Simulation summary

Q: What does r2SCAN give for the (010) surface of K2Mo2O7 in P-1 (ending in 2 O over K)?
A: The filled surface-state position with respect to the VB maximum is 0.32 eV and the isotropic surface stress f (tensile positive) is -0.1 N/m.

Q: What does r2SCAN give for the (101) facet of tetragonal Ag1 Al1 Mg2 S4 in I-42m, No. 121 (top layer a half layer of Ag, then S)?
A: The filled surface-state position with respect to the VB maximum is 0.37 eV and the isotropic surface stress f (tensile positive) is -0.2 N/m.

Task: estimate the r2SCAN result for the (10-11) facet of trigonal Ba1 O3 Sr2 in P-3m1, No. 164 (top layer a half layer of Ba, then O).
Answer: filled surface-state position with respect to the VB maximum 0.11 eV and isotropic surface stress f (tensile positive) 1.2 N/m

Q: What does r2SCAN give for the (001) facet of orthorhombic O4 Si1 Sr2 in Fddd, No. 70 (top layer 2 O, then Sr2Si)?
A: The filled surface-state position with respect to the VB maximum is 0.35 eV, the energy separation of unfilled surface states below the conduction-band bottom is 0.16 eV and the isotropic surface stress f (tensile positive) is 0.8 N/m.

Task: estimate the r2SCAN result for the (01-11) facet of trigonal ordered Ge0.5Si0.5O2 in P3121, No. 152 (top layer a half layer of GeO2, then GeO2 and Si).
Answer: filled surface-state position with respect to the VB maximum 0.67 eV, energy separation of unfilled surface states below the conduction-band bottom 0.24 eV and isotropic surface stress f (tensile positive) 0.8 N/m

Q: What does r2SCAN give for the (010) facet of orthorhombic B6 C1 Li1 in Amm2, No. 38 (top layer Li, then 2 B)?
A: The filled surface-state position with respect to the VB maximum is 1.18 eV and the isotropic surface stress f (tensile positive) is -0.8 N/m.

Q: What does r2SCAN+U give for the (001) facet of tetragonal Ba2 Cr2 Cs1 F11 in I4/mmm, No. 139 (top layer a half layer of CsF, then Cr)?
A: The filled surface-state position with respect to the VB maximum is 0.76 eV, the energy separation of unfilled surface states below the conduction-band bottom is 1.50 eV and the isotropic surface stress f (tensile positive) is -0.2 N/m.

Q: What does r2SCAN give for the (11-20) surface of delafossite LaCuO2 in R-3m (ending in LaCuO2 over LaCuO2)?
A: The filled surface-state position with respect to the VB maximum is 0.40 eV, the energy separation of unfilled surface states below the conduction-band bottom is 0.11 eV and the isotropic surface stress f (tensile positive) is -0.3 N/m.